Simulation summary

1. In-doped stepped Ru(10-15) (one dopant atom on the Ru site 3.9 Å below the surface): r2SCAN+rVV10 on rescaled rev-vdW-DF2 geometries (remark: the same calculation in rev-vdW-DF2 missed its lab check on pure metals) substitution energy of In for Ru (In referenced to gas-phase InH<sub>3</sub> minus 3/2 H<sub>2</sub>, Ru to solid Ru) -1.26 eV
2. reaction of the F⁻ anion with the silicon nitride model compound Si(OH)F<sub>2</sub>-NHSiH<sub>3</sub> to break the Si–N bond under aqueous conditions, 3 additional explicit H₂O, etchant at 1 mol L⁻¹, associative reaction path: PBE0-D3(BJ)/SMD//B3LYP-D4 (remark: this method missed its lab check) Gibbs free energy of the third intermediate (adduct) relative to the separated reactants at 25 °C -0.7 kJ/mol, relative Gibbs energy of TS4 (Si-N bond breaking, 25 °C, separated reactants set to zero) 11.7 kJ/mol, Gibbs energy ΔG of the post-reactive complex relative to the reactants at infinite separation (25 °C) -28.1 kJ/mol
3. amorphous Ga-Zn oxide (Ga:Zn = 2:1), O atom (neighbours Ga at 1.86 Å (which has 5 O), Zn at 1.90 Å (4 O), Zn at 1.92 Å (3 O); 5.41 Å from the defect) at an O vacancy holding one H (charge 0; as H on metal; the missing O was bonded to 2 Ga and 1 Zn; nearest metals Zn at 1.8 Å, Ga at 1.8 Å, Ga at 2.4 Å, Ga at 3.0 Å and Ga at 3.3 Å): DFT-r2SCAN (remark: a learned potential made the glass; this form is never the stable one in HSE06) s-orbital spin population in the atom's PAW sphere 0.007 electrons, p contribution to the atom's net spin in its projector augmented-wave (PAW) sphere 0.045 electrons
4. α-AlF<sub>3</sub>(01-12) at the pentacoordinated surface site, reaction Al(HCOO)* + 2 F* → Al vacancy + AlF2(HCOO)(g) at a top Al atom (originally bonded to 5 F), A = 1.92 nm² per surface cell: RPBE//r2SCAN+rVV10 (remark: not checked against measurements) E<sub>des</sub> of the etch product 3.55 eV
5. MoCl → Mo + Cl (gas phase): r2SCAN-D4//ωB97X-D3(BJ) (remark: not checked against measurements) bond dissociation energy (BDE) at 0 K 3.77 eV
6. (503)[010] symmetrical tilt grain boundary in the β phase of tin: DFT-r2SCAN (remark: r2SCAN puts another bulk phase lower; may depend on the cell's size; the boundary is a wide layer) distance from the centre of the largest interstitial void to the nearest atomic nucleus 2.62 Å
7. an O vacancy in amorphous In-Ga-Zn oxide (In:Ga:Zn = 2:3:1), mean over O sites bonded to 2 In + 1 Zn: DFT-r2SCAN (remark: a learned potential made the glass; not checked against measurements) ΔE<sub>site</sub> relative to the average oxygen site (charge +2) -0.23 eV
8. O⁻ production by DEA to gas-phase IrO<sub>2</sub>Br<sub>2</sub> with IrOBr<sub>2</sub> as the neutral fragment: ωB97M-V//ωB97X-D3(BJ) (remark: not checked against measurements; unsure, as CCSD(T) disagrees) minimum energy thermochemically required for the reaction at 0 K 1.54 eV
9. hydroxylated monoclinic HfO2(-111), with 2.3 terminal OH and 2.3 bridging OH per nm², Ti atom (in Cl3Ti; bonded to 3 Cl, and to 2 O of the surface) of the adsorbed product of the step O-H* + TiCl4 → O-TiCl3* + HCl, coverage 0.76 per nm²: HSE06 ΔSCF on r2SCAN+rVV10 geometries (remark: not checked against measurements; the product may have lower forms; less sure, as electrons probably drifted into a level that the hole pulls down; less sure for a transition metal in a compound) Ti 2p3/2 XPS peak shift in binding energy, referenced to Ti with 4 bonded Cl neighbours in TiCl<sub>4</sub> vapour -2.19 eV
10. Co/Si-terminated CoSi<sub>2</sub>(110) with adsorbed CO<sub>2</sub>: r2SCAN+rVV10//rev-vdW-DF2 (remark: the same calculation in rev-vdW-DF2 missed its lab check) adsorption energy, with more negative values meaning stronger binding -0.97 eV, formation energy taking H<sub>2</sub>O(g), CH<sub>4</sub>(g) and H<sub>2</sub>(g) as reference states 1.35 eV
11. gaseous SeH(SiMe3): PBE0-D3(BJ) Se-L bond length (L bound through H) 1.466 Å, Se-L bond length (L bound through Si) 2.299 Å, IAO charge on the central Se -0.31 e, QTAIM atomic charge q(Se) at the central atom -0.56 e
12. amorphous indium gallium zinc oxide with an atomic ratio of In:Ga:Zn = 2:1:3, Zn atom (bonded to 3 O at 1.87 to 1.93 Å), quenched sample no. 1, free of defects: DFT-r2SCAN (remark: such values missed their lab check; a learned potential made the glass) ⁶⁷Zn quadrupole coupling constant (C_Q) 53.8 MHz, η<sub>Q</sub> 0.30